Simulation summary

With r²SCAN, we obtain for Ca2V2O7 (space group C2/m, no. 12) a K_0 of 80 GPa.
Calculations on KNaS2O5 (space group P21/m) with r²SCAN yield a K_0 of 15 GPa.
Calculations on ZrRu2In (space group Fm-3m) with GGA-PBEsol yield a K_0 of 196 GPa.
With GGA-PBEsol, we obtain for L12 Ni3Sn a K_0 of 189 GPa.
Calculations on B2NP (space group I-42d, no. 122) with GGA-PBEsol yield a K_0 of 243 GPa.
With PET-OMat-S (machine-learned potential), we obtain for Ta3Nb3C4 (space group Amm2, no. 38) a K_0 of 255 GPa.
Calculations on ZrNi2Ge (space group P63/mmc, no. 194) with GGA-PBEsol yield a K_0 of 180 GPa.
With MACE-MPA-0 (machine-learned potential), we obtain for Zn2AuCu (space group P4/mmm, no. 123) a K_0 of 114 GPa.
With GGA-PBEsol, we obtain for SnZnS2 (space group P-3m1) a K_0 of 72 GPa.
With GGA-PBEsol, we obtain for V4GaAlN2 (space group P-6m2) a K_0 of 188 GPa.
With DFT-LDA, we obtain for In4GaP5 (space group I-4) a K_0 of 75 GPa.
With PET-OMAD-S (machine-learned potential), we obtain for Na2SrSnCl6 (space group R3, no. 146) a K_0 of 22 GPa.
Calculations on AgCuAl2S4 (space group I-42m, no. 121) with GGA-PBEsol yield a K_0 of 86 GPa.
With MACE-MPA-0 (machine-learned potential), we obtain for Sr2Sc (space group I4/mmm, no. 139) a K_0 of 21 GPa.
With PET-OMat-S (machine-learned potential), we obtain for TaNbCo4B4 (space group Cmmm) a K_0 of 274 GPa.
Calculations on LuSc2AlN4 (space group R3m, no. 160) with PET-OMAD-S (machine-learned potential) yield a K_0 of 193 GPa.
With MACE-MPA-0 (machine-learned potential), we obtain for CaAgZn2Al (space group Imm2) a K_0 of 53 GPa.
With PET-OMat-S (machine-learned potential), we obtain for Nb3W5 (space group Im-3m) a K_0 of 246 GPa.
With PET-OMat-S (machine-learned potential), we obtain for Ni9GaGe2 (space group P-3m1) a K_0 of 186 GPa.
Calculations on V4CrFe3 (space group C2, no. 5) with GGA-PBEsol yield a K_0 of 250 GPa.
With SevenNet-l3i5+D3(BJ) (machine-learned potential), we obtain for YAlO2S (space group P4mm) a K_0 of 122 GPa.
Calculations on Lu2ZnTiO6 (space group R-3) with SevenNet-0 (machine-learned potential) yield a K_0 of 124 GPa.
Calculations on MgZnIn (space group F-43m) with HSE yield a K_0 of 47 GPa.
Calculations on BaAu2Sn2 (space group I4/mmm, no. 139) with GGA-PBEsol yield a K_0 of 68 GPa.
With PET-OMat-S (machine-learned potential), we obtain for TaMo2WN4 (space group Amm2, no. 38) a K_0 of 359 GPa.
Calculations on GaAl4As5 (space group I-4m2, no. 119) with GFN1-xTB (tight binding) yield a K_0 of 65 GPa.
Calculations on BaPb2SrO4 (space group P4/mmm, no. 123) with DFT-LDA yield a K_0 of 104 GPa.
With PET-OMat-S (machine-learned potential), we obtain for Hf3Ag2AuZn6 (space group Immm, no. 71) a K_0 of 109 GPa.
Calculations on Ba2CoGa (space group R3m, no. 160) with GGA-PBEsol yield a K_0 of 18 GPa.
With GGA-PBEsol, we obtain for Ba2SrCaS4 (space group P2/m, no. 10) a K_0 of 51 GPa.
With MACE-MPA-0 (machine-learned potential), we obtain for CaNiOS (space group Cmc21, no. 36) a K_0 of 62 GPa.
Calculations on Ge5Si7 (space group P3m1, no. 156) with PET-OMAD-S (machine-learned potential) yield a K_0 of 78 GPa.